Computed values

compound	symmetry	case	theory	result
ZnMg3O4	Cmmm	ε_[010] = -0.8%, uniaxial	PBEsol	mean atomic volume 9.5 Å3/atom
BiCdSbTe4	-	2D sheet, lattice fixed to that of MnBiSbTe4	PBEsol	effective mass of electrons 0.20 mₑ